Computed values

crystal, symmetry, theory, result
tetragonal Cu2 Ga2 La1, I4/mmm, r²SCAN, La 5d partial density of states at the Fermi level per eV per La atom 0.95; La 4f partial density of states at the Fermi level per eV per La atom 0.086; Cu 3d partial density of states at the Fermi level per eV per Cu atom 0.15; Ga 4s partial density of states at the Fermi level per eV per Ga atom 0.046; Ga 4p partial density of states at the Fermi level per eV per Ga atom 0.52
rhombohedral Mn3 O7 Zn1, R-3, r2SCAN+U+rVV10, B/G 2.35; longitudinal sound velocity vL 6.18 km s⁻¹; transverse speed of sound 3.22 km s⁻¹; vm 3.60 km s⁻¹; TD 489 K; minimum lattice thermal conductivity 1.5 W/m-K
monoclinic Mo1 Sb4 Ti1, Cm, r²SCAN, distance between the nearest molybdenum and antimony atoms 2.78 Å; first-neighbor distance r(Sb–Sb) 2.81 Å; distance between the nearest titanium and antimony atoms 2.82 Å
monoclinic Cl3 O1 Pu2, C2/m, r2SCAN+U, volume per atom 24.4 Å3/atom
orthorhombic C1 Dy1 Fe2 Si1, Cmcm, r²SCAN, DOS-weighted average of E − EF over occupied C 2p states -3.57 eV
monoclinic K2 Np1 S4 Sc1, P2/m, r2SCAN+rVV10 shifted to the HSE06 gap, zero-frequency electronic refractive index 2.45; clamped-ion dielectric permittivity ε(∞) 5.99; n(589 nm) 2.86; long-wavelength birefringence 0.541; birefringence Δn at 589 nm 1.018; direct absorption onset at α = 1 μm⁻¹ 1.26 eV
Sc2Co3Pt, R-3m, r²SCAN, magnetic moment per atom 0.55 μB/atom
CsFePO4·6H2O, Imm2, r2SCAN+U, volume per atom 10.2 Å3/atom
tetragonal Ba2 Ge4 Pd1 Zn3, P-4m2, r²SCAN, real relative permittivity (n² − k²) at 633 nm 2.7; ε2 at 633 nm 13
rhombohedral Cu9 In2 Y1, R-3m, r²SCAN, real relative permittivity (n² − k²) at 633 nm -12; ε2 at 633 nm 17
orthorhombic Cr2 O8 Sc1 Y1, F222, r2SCAN+U, effective electron mass in the a direction 2.4 m_e; effective electron mass in the b direction 5.6 m_e; me* along c 6.0 m_e
Sr2MgPt3Sn4, P-4m2, r²SCAN, N(EF) 0.44 per eV per atom
orthorhombic Co1 Rh5 V2, Pbam, r²SCAN, V 3d PDOS per atom integrated over occupied states 3.8; DOS-weighted average of E − EF over occupied V 3d states -2.48 eV; Co 3d PDOS per atom integrated over occupied states 7.7; DOS-weighted average of E − EF over occupied Co 3d states -2.40 eV; Rh 4d PDOS per atom integrated over occupied states 8.2; DOS-weighted average of E − EF over occupied Rh 4d states -3.22 eV
monoclinic Cu3 Pd4 V2, C2/m, r²SCAN, V 3d PDOS per atom integrated over occupied states 3.8; DOS-weighted average of E − EF over occupied V 3d states -1.89 eV; Pd 4d PDOS per atom integrated over occupied states 9.3; DOS-weighted average of E − EF over occupied Pd 4d states -3.49 eV; Cu 3d PDOS per atom integrated over occupied states 9.7; DOS-weighted average of E − EF over occupied Cu 3d states -2.84 eV
hexagonal Co1 Ga1 Nb1, P63/mmc, r²SCAN, small-sphere absorption in water over the 400–700 nm range 13 μm²/μm³; small-sphere absorption in water over the 700–1350 nm range 3.9 μm²/μm³
orthorhombic Ga3 La2 Zn1, Fmmm, r²SCAN, La 5d partial density of states at the Fermi level per eV per La atom 0.93; La 4f partial density of states at the Fermi level per eV per La atom 0.065; Zn 3d partial density of states at the Fermi level per eV per Zn atom 0.014; Ga 4s partial density of states at the Fermi level per eV per Ga atom 0.010; Ga 4p partial density of states at the Fermi level per eV per Ga atom 0.35